First-principles data

[scalar-relativistic PBE0] isolated system of one neutral sodium atom and one neutral selenium atom, lowest electronic state found, relative to the separate atoms (remark: not checked against measurements): interaction energy (0.2 Å apart) = 7177.8 eV, interaction energy (0.25 Å apart) = 4542.2 eV, interaction energy (0.3 Å apart) = 2977.7 eV, interaction energy (0.35 Å apart) = 2020.7 eV, interaction energy (0.4 Å apart) = 1415.6 eV, interaction energy (0.45 Å apart) = 1023.5 eV
[scalar-relativistic LDA] an isolated pair of neutral Ge and Rh atoms, lowest electronic state found, relative to the separate atoms (remark: not checked against measurements): interaction energy (1.3 Å apart) = 32.39 eV, interaction energy (1.4 Å apart) = 17.48 eV, interaction energy (1.5 Å apart) = 8.120 eV, interaction energy (1.6 Å apart) = 2.262 eV, interaction energy (1.8 Å apart) = -3.505 eV, interaction energy (2 Å apart) = -5.286 eV
[scalar-relativistic Hartree-Fock] isolated system of one neutral tungsten atom and one neutral osmium atom, lowest electronic state found, relative to the separate atoms (remark: not checked against measurements; lacks spin-orbit coupling, which matters here): interaction energy (1.8 Å apart) = 5.538 eV, interaction energy (2 Å apart) = 2.217 eV
[scalar-relativistic PBE0] an isolated pair of neutral Kr and I atoms, lowest electronic state found, relative to the separate atoms (remark: not checked against measurements): interaction energy (0.3 Å apart) = 11128.8 eV, interaction energy (0.35 Å apart) = 7613.5 eV, interaction energy (0.4 Å apart) = 5275.4 eV, interaction energy (0.45 Å apart) = 3740.7 eV, interaction energy (0.5 Å apart) = 2747.5 eV, interaction energy (0.6 Å apart) = 1594.7 eV
[scalar-relativistic r²SCAN] isolated system of one neutral sodium atom and one neutral scandium atom, lowest electronic state found, relative to the separate atoms (remark: not checked against measurements): interaction energy (1.5 Å apart) = 8.893 eV, interaction energy (1.6 Å apart) = 6.106 eV, interaction energy (1.8 Å apart) = 2.992 eV, interaction energy (2 Å apart) = 1.468 eV, interaction energy (2.2 Å apart) = 0.628 eV, interaction energy (2.4 Å apart) = 0.145 eV
[scalar-relativistic r²SCAN] isolated system of one neutral titanium atom and one neutral yttrium atom, lowest electronic state found, relative to the separate atoms (remark: not checked against measurements): interaction energy (0.6 Å apart) = 852.7 eV, interaction energy (0.7 Å apart) = 515.1 eV, interaction energy (0.8 Å apart) = 314.7 eV
[scalar-relativistic ωB97M-V] an isolated pair of neutral Nb and Cd atoms, lowest electronic state found, relative to the separate atoms (remark: not checked against measurements): interaction energy (0.7 Å apart) = 969.8 eV, interaction energy (0.8 Å apart) = 571.6 eV, interaction energy (0.9 Å apart) = 345.4 eV, interaction energy (1 Å apart) = 216.4 eV, interaction energy (1.1 Å apart) = 140.0 eV, interaction energy (1.2 Å apart) = 92.72 eV
[scalar-relativistic ωB97M-V] an isolated pair of neutral Rb and Hg atoms, lowest electronic state found, relative to the separate atoms (remark: not checked against measurements): interaction energy (1.4 Å apart) = 51.09 eV, interaction energy (1.5 Å apart) = 35.49 eV, interaction energy (1.6 Å apart) = 25.02 eV, interaction energy (1.8 Å apart) = 12.99 eV, interaction energy (2 Å apart) = 7.100 eV, interaction energy (2.2 Å apart) = 4.033 eV
[scalar-relativistic CCSD(T)] an isolated pair of neutral He and Xe atoms, lowest electronic state found, relative to the separate atoms (remark: the same calculation in r2SCAN missed its lab check on noble gases' repulsion below 80 eV): interaction energy (1.6 Å apart) = 5.661 eV, interaction energy (1.8 Å apart) = 3.079 eV, interaction energy (2 Å apart) = 1.629 eV, interaction energy (2.2 Å apart) = 0.838 eV, interaction energy (2.4 Å apart) = 0.417 eV, interaction energy (2.6 Å apart) = 0.199 eV
[scalar-relativistic LDA] isolated system of one neutral beryllium atom and one neutral lanthanum atom, lowest electronic state found, relative to the separate atoms (remark: not checked against measurements): interaction energy (0.9 Å apart) = 74.86 eV, interaction energy (1 Å apart) = 50.05 eV, interaction energy (1.1 Å apart) = 33.08 eV, interaction energy (1.2 Å apart) = 21.48 eV, interaction energy (1.3 Å apart) = 13.73 eV, interaction energy (1.4 Å apart) = 8.693 eV
[scalar-relativistic Hartree-Fock] an isolated pair of neutral Be and Ni atoms, lowest electronic state found, relative to the separate atoms (remark: not checked against measurements): interaction energy (1.4 Å apart) = 5.261 eV, interaction energy (1.5 Å apart) = 3.915 eV, interaction energy (1.6 Å apart) = 2.974 eV
[scalar-relativistic Hartree-Fock] isolated system of one neutral selenium atom and one neutral barium atom, lowest electronic state found, relative to the separate atoms (remark: not checked against measurements): interaction energy (2.2 Å apart) = 0.483 eV, interaction energy (2.4 Å apart) = -1.368 eV
[scalar-relativistic CCSD(T)] an isolated pair of neutral Nb and Sn atoms, lowest electronic state found, relative to the separate atoms (remark: not checked against measurements): interaction energy (1.8 Å apart) = 7.872 eV, interaction energy (2 Å apart) = 1.784 eV, interaction energy (2.2 Å apart) = -0.766 eV, interaction energy (2.4 Å apart) = -1.661 eV
[scalar-relativistic Hartree-Fock] isolated system of one neutral scandium atom and one neutral niobium atom, lowest electronic state found, relative to the separate atoms (remark: not checked against measurements): interaction energy (0.25 Å apart) = 9079.4 eV, interaction energy (0.3 Å apart) = 6019.7 eV, interaction energy (0.35 Å apart) = 4128.8 eV, interaction energy (0.4 Å apart) = 2848.9 eV, interaction energy (0.45 Å apart) = 2040.1 eV, interaction energy (0.5 Å apart) = 1507.0 eV
[scalar-relativistic MP2] isolated system of one neutral titanium atom and one neutral lanthanum atom, lowest electronic state found, relative to the separate atoms (remark: not checked against measurements; far from CCSD(T), as second order isn't enough): interaction energy (1.5 Å apart) = 17.28 eV, interaction energy (1.6 Å apart) = 9.707 eV
[scalar-relativistic r²SCAN] isolated system of one neutral mercury atom and one neutral bismuth atom, lowest electronic state found, relative to the separate atoms (remark: not checked against measurements): interaction energy (0.45 Å apart) = 8522.9 eV, interaction energy (0.5 Å apart) = 5973.3 eV, interaction energy (0.6 Å apart) = 3197.6 eV, interaction energy (0.7 Å apart) = 1838.3 eV, interaction energy (0.8 Å apart) = 1098.0 eV, interaction energy (0.9 Å apart) = 677.7 eV
[scalar-relativistic Hartree-Fock] isolated system of one neutral potassium atom and one neutral tungsten atom, lowest electronic state found, relative to the separate atoms (remark: not checked against measurements): interaction energy (0.7 Å apart) = 614.6 eV, interaction energy (0.8 Å apart) = 375.2 eV, interaction energy (0.9 Å apart) = 234.9 eV
[scalar-relativistic PBE0] isolated system of one neutral calcium atom and one neutral hafnium atom, lowest electronic state found, relative to the separate atoms (remark: not checked against measurements; lacks spin-orbit coupling, which matters here): interaction energy (1 Å apart) = 141.4 eV, interaction energy (1.1 Å apart) = 92.14 eV, interaction energy (1.2 Å apart) = 60.80 eV, interaction energy (1.3 Å apart) = 40.63 eV, interaction energy (1.4 Å apart) = 27.30 eV, interaction energy (1.5 Å apart) = 18.38 eV
[scalar-relativistic PBE0] isolated system of one neutral aluminum atom and one neutral silicon atom, lowest electronic state found, relative to the separate atoms (remark: not checked against measurements): interaction energy (0.4 Å apart) = 882.5 eV, interaction energy (0.45 Å apart) = 682.1 eV, interaction energy (0.5 Å apart) = 528.7 eV, interaction energy (0.6 Å apart) = 298.9 eV, interaction energy (0.7 Å apart) = 176.4 eV, interaction energy (0.8 Å apart) = 110.0 eV
[scalar-relativistic r²SCAN] isolated system of one neutral helium atom and one neutral rubidium atom, lowest electronic state found, relative to the separate atoms (remark: not checked against measurements): interaction energy (2.2 Å apart) = 0.478 eV, interaction energy (2.4 Å apart) = 0.280 eV, interaction energy (2.6 Å apart) = 0.182 eV, interaction energy (2.8 Å apart) = 0.130 eV, interaction energy (3 Å apart) = 0.099 eV, interaction energy (3.25 Å apart) = 0.074 eV
[scalar-relativistic LDA] isolated system of one neutral lithium atom and one neutral nickel atom, lowest electronic state found, relative to the separate atoms (remark: not checked against measurements): interaction energy (0.3 Å apart) = 711.8 eV, interaction energy (0.35 Å apart) = 478.7 eV, interaction energy (0.4 Å apart) = 334.7 eV, interaction energy (0.45 Å apart) = 241.7 eV, interaction energy (0.5 Å apart) = 178.6 eV, interaction energy (0.6 Å apart) = 100.6 eV
[scalar-relativistic CCSD(T)] an isolated pair of neutral V and Ru atoms, lowest electronic state found, relative to the separate atoms (remark: not checked against measurements; less sure, as one determinant describes the pair poorly): interaction energy (1.4 Å apart) = 5.776 eV, interaction energy (1.6 Å apart) = -2.176 eV, interaction energy (1.8 Å apart) = -3.762 eV
[scalar-relativistic MP2] isolated system of one neutral cadmium atom and one neutral rhenium atom, lowest electronic state found, relative to the separate atoms (remark: not checked against measurements): interaction energy (0.4 Å apart) = 8022.6 eV, interaction energy (1 Å apart) = 270.9 eV
[scalar-relativistic LDA] isolated system of one neutral xenon atom and one neutral mercury atom, lowest electronic state found, relative to the separate atoms (remark: not checked against measurements): interaction energy (0.4 Å apart) = 9100.6 eV, interaction energy (0.45 Å apart) = 6380.7 eV, interaction energy (0.5 Å apart) = 4632.2 eV, interaction energy (0.6 Å apart) = 2597.5 eV, interaction energy (0.7 Å apart) = 1508.7 eV, interaction energy (0.8 Å apart) = 917.1 eV
[scalar-relativistic CCSD(T)] isolated system of one neutral sulfur atom and one neutral cesium atom, lowest electronic state found, relative to the separate atoms (remark: not checked against measurements): interaction energy (0.4 Å apart) = 2880.6 eV, interaction energy (0.45 Å apart) = 2098.0 eV, interaction energy (0.5 Å apart) = 1577.9 eV, interaction energy (0.6 Å apart) = 936.5 eV, interaction energy (0.7 Å apart) = 567.8 eV, interaction energy (0.8 Å apart) = 365.1 eV
[scalar-relativistic CCSD(T)] isolated system of one neutral palladium atom and one neutral platinum atom, lowest electronic state found, relative to the separate atoms (remark: not checked against measurements; lacks spin-orbit coupling, which matters here): interaction energy (1.8 Å apart) = 4.391 eV, interaction energy (2 Å apart) = -0.057 eV, interaction energy (2.2 Å apart) = -1.480 eV
[scalar-relativistic Hartree-Fock] isolated system of one neutral lithium atom and one neutral zinc atom, lowest electronic state found, relative to the separate atoms (remark: not checked against measurements): interaction energy (0.3 Å apart) = 747.9 eV, interaction energy (0.35 Å apart) = 510.8 eV, interaction energy (0.4 Å apart) = 365.1 eV, interaction energy (0.45 Å apart) = 270.3 eV, interaction energy (0.5 Å apart) = 205.0 eV, interaction energy (0.6 Å apart) = 121.7 eV
[scalar-relativistic LDA] an isolated pair of neutral Ni and Tl atoms, lowest electronic state found, relative to the separate atoms (remark: not checked against measurements; lacks spin-orbit coupling, which matters here): interaction energy (1.6 Å apart) = 9.068 eV, interaction energy (1.8 Å apart) = 1.372 eV, interaction energy (2 Å apart) = -1.579 eV, interaction energy (2.2 Å apart) = -2.574 eV
[scalar-relativistic Hartree-Fock] isolated system of one neutral rubidium atom and one neutral molybdenum atom, lowest electronic state found, relative to the separate atoms (remark: not checked against measurements): interaction energy (0.8 Å apart) = 488.4 eV, interaction energy (0.9 Å apart) = 316.1 eV, interaction energy (1 Å apart) = 207.5 eV, interaction energy (1.1 Å apart) = 137.5 eV, interaction energy (1.2 Å apart) = 92.51 eV, interaction energy (1.3 Å apart) = 63.19 eV
[scalar-relativistic LDA] isolated system of one neutral oxygen atom and one neutral cesium atom, lowest electronic state found, relative to the separate atoms (remark: not checked against measurements): interaction energy (1.1 Å apart) = 39.20 eV, interaction energy (1.2 Å apart) = 21.68 eV, interaction energy (1.3 Å apart) = 11.17 eV, interaction energy (1.4 Å apart) = 4.909 eV, interaction energy (1.5 Å apart) = 1.187 eV, interaction energy (1.6 Å apart) = -1.038 eV
[scalar-relativistic Hartree-Fock] isolated system of one neutral manganese atom and one neutral lanthanum atom, lowest electronic state found, relative to the separate atoms (remark: not checked against measurements): interaction energy (0.7 Å apart) = 663.2 eV, interaction energy (0.8 Å apart) = 403.8 eV, interaction energy (0.9 Å apart) = 245.4 eV, interaction energy (1 Å apart) = 152.1 eV, interaction energy (1.1 Å apart) = 97.19 eV, interaction energy (1.2 Å apart) = 63.87 eV
[scalar-relativistic Hartree-Fock] an isolated pair of neutral H and Cu atoms, lowest electronic state found, relative to the separate atoms (remark: not checked against measurements): interaction energy (0.25 Å apart) = 398.3 eV, interaction energy (0.3 Å apart) = 254.9 eV, interaction energy (0.35 Å apart) = 168.4 eV, interaction energy (0.4 Å apart) = 114.6 eV, interaction energy (0.45 Å apart) = 80.07 eV, interaction energy (0.5 Å apart) = 57.30 eV